Sc3CoZn2 [P4/mmm] by DFT (r2SCAN) (remark: without LO-TO splitting) => highest phonon wavenumber at q = 0 (without LO–TO splitting) 265 cm⁻¹
Cs3YF6 [P-1, No. 2], neutral Kr interstitial (Kr_i), 30-atom cell by DD-PBE0 => theoretical maximum gap around the Fermi energy 11.28 eV, theoretical energy gap between occupied and unoccupied states 11.28 eV
Cd3Zn2S3Se2 [Imm2], (100) surface, 4.0 Å film by hybrid DFT (HSE06) => mean NN distance 2.381 Å, geometric slab thickness excluding atomic radii 3.200 Å, minimum nearest-neighbour distance 2.249 Å
(010) MgZn3SeTe3 surface [Cm, No. 8], 6.4 Å film by hybrid DFT (HSE06) => mean NN distance 2.541 Å, geometric slab thickness excluding atomic radii 4.801 Å, minimum nearest-neighbour distance 2.394 Å
Cs2TlTiCl6 [R-3, No. 148], Se dopant on a Cl site (SeCl), 1 in 18 by DFT (PBEsol) => net spin magnetization integrated over the cell 2 μ_B, largest on-site spin moment 0.767 μ_B
VMn2Al5 [I4/mmm, No. 139] by DFT (PBEsol) => V/N 13.6 Å3/atom
Ba4Y4Sb3As [Amm2, No. 38] by MACE-MPA-0 (machine-learned potential) => formation energy per atom -0.86 eV per atom
Ca2Sc2AlZn7 [Pm, No. 6], far pair by SevenNet-0 (machine-learned potential) => pair interaction energy E_int (negative values indicate attraction) -0.010 eV
K2NaScF6, slab model of the (100) surface, about 12 Å thick, with H for the outermost F by hybrid DFT (HSE06) => theoretical smallest valence-to-conduction band gap at the same k-point 4.260 eV
TaW2SnS8 [P3m1, No. 156], neutral antisite Ta on the W sublattice (TaW) (site 2 of 2), 36-atom cell, from the pure elements by hybrid DFT (HSE06) (remark: doubtful: it includes the strain energy of another functional's geometry) => defect formation energy -1.15 eV
CdHg3Te4 [Amm2, No. 38], In dopant on a Hg site (InHg) (site 1 of 2), 1 in 12 by DFT (PBEsol) => substitution energy E_sub 0.15 eV
Hf2Zr2TaNb3Sn4 [C2, No. 5] by optPBE-vdW => formation energy per atom -0.30 eV per atom